[CAM-B3LYP] Mg₄Ac₈Ni₄O₂₃N [P4mm, tetragonal] (remark: doubtful: the cell's symmetry or starting geometry may have kept it from a lower structure): theoretical HOMO-LUMO energy gap ΔE_HL = 0.000 eV
[HSE06] In₁₇BiAs₁₈ [R3m, rhombohedral]: theoretical HOMO-LUMO energy gap ΔE_HL = 0.165 eV, maximum local spin moment = 0.000 Bohr magnetons
[GGA-PBEsol] YSc2AlN4 [C2/m], neutral Y-on-Al antisite, 32-atom cell: theoretical HOMO-LUMO energy gap ΔE_HL = 0.143 eV
[BEEF-vdW] Mn₂SnS₆ [C2/m, monoclinic]: theoretical HOMO-LUMO energy gap ΔE_HL = 0.131 eV
[DD-PBE0] YSc₅InN₇ [R3m, rhombohedral], Mn(Sc) (site 2 of 5), 1-in-15 replacement: theoretical HOMO-LUMO energy gap ΔE_HL = 0.676 eV, net spin magnetic moment per cell = 4 Bohr magnetons, maximum local spin moment = 3.556 Bohr magnetons
[r2SCAN+rVV10] TeSO₄ [Cc, monoclinic], N(O) (site 2 of 4), 1-in-16 replacement: theoretical HOMO-LUMO energy gap ΔE_HL = 1.061 eV
[r²SCAN] CuHg₂GaTe₄ [I4̄2m, tetragonal], Ag(Cu), 1-in-4 replacement: theoretical HOMO-LUMO energy gap ΔE_HL = 0.068 eV
[LDA] GeSe2 [Fdd2], Rh substituting for Ge (site 2 of 2), 1 in 12: theoretical HOMO-LUMO energy gap ΔE_HL = 0.088 eV
[GGA-PBEsol] magnesium carbodiimide [Pnma, orthorhombic], S(N) (site 2 of 2), 1-in-16 replacement: theoretical HOMO-LUMO energy gap ΔE_HL = 0.780 eV
[r²SCAN] ordered Zr₀.₂₅Ti₀.₇₅Se₂, neutral Vac(Ti) in a sheet, 36-atom supercell (remark: doubtful: the moment doesn't fit the electron count, so bands are partly filled on this k-mesh): theoretical HOMO-LUMO energy gap ΔE_HL = 0.000 eV
[LDA] Ga4Al4NP7 [Cm], neutral P vacancy (site 3 of 7), 32-atom cell: theoretical HOMO-LUMO energy gap ΔE_HL = 0.000 eV
[HSE06] ordered Cd₀.₂₅Hg₀.₇₅Te [R3m, rhombohedral], neutral Cd(Te) (site 4 of 4), 32-atom supercell: theoretical HOMO-LUMO energy gap ΔE_HL = 0.157 eV